First-principles data

According to r²SCAN, Sc5Sn3P (P63/mcm) has a shortest Sc–P distance of 2.58 Å and a shortest Sc–Sn distance of 2.99 Å.
According to r2SCAN+rVV10, PbU₂Se₅ (P2₁/c, #14) has a shortest U–Se distance of 2.80 Å and a shortest Pb–Se distance of 2.92 Å.
According to r²SCAN, Sr2PdAg3Ga4 (P-4m2) has a shortest Ag–Ga distance of 2.57 Å, a shortest Pd–Ga distance of 2.57 Å and a shortest Sr–Ag distance of 3.37 Å.
At the r2SCAN+U level, Ra₂CoNbO₆ (I4/mmm, #139) shows a shortest Co–O distance of 1.89 Å, a shortest Nb–O distance of 1.98 Å and a shortest Ra–O distance of 2.89 Å.
At the r²SCAN level, PbMg₃(CO₃)₄ (R32, #155) shows a shortest C–O distance of 1.28 Å, a shortest Mg–O distance of 2.02 Å and a shortest Pb–O distance of 2.52 Å.
At the r2SCAN+rVV10 level, CoRh₂Te₆ (C2/m, #12) shows a shortest Co–Te distance of 2.54 Å and a shortest Rh–Te distance of 2.64 Å.
At the r²SCAN level, NaPtAuO4 (Imma) shows a shortest Pt–O distance of 2.01 Å, a shortest Au–O distance of 2.06 Å and a shortest Na–O distance of 2.22 Å.
According to r²SCAN, ScMg₂Al (Pmmm, #47) has a nearest-neighbour Mg–Mg distance of 2.99 Å and a shortest Sc–Al distance of 2.99 Å.
At the r²SCAN level, Fr₂Pb(NO₃)₂Cl₂ (I4₁/amd, #141) shows a shortest N–O distance of 1.24 Å, a shortest Pb–O distance of 2.77 Å, a shortest Pb–Cl distance of 2.90 Å and a shortest Fr–O distance of 3.23 Å.
At the r²SCAN level, Hf₁₅SiO₃₂ (P1, #1) shows a shortest Si–O distance of 1.72 Å and a shortest Hf–O distance of 2.00 Å.
At the r²SCAN level, Ca₂LaNbO₆ (Pc, #7) shows a shortest Nb–O distance of 1.98 Å, a shortest Ca–O distance of 2.27 Å and a shortest La–O distance of 2.36 Å.
At the r2SCAN+rVV10 level, La₆YTe₈ (Fm3̄m, #225) shows a shortest Y–Te distance of 3.15 Å and a shortest La–Te distance of 3.21 Å.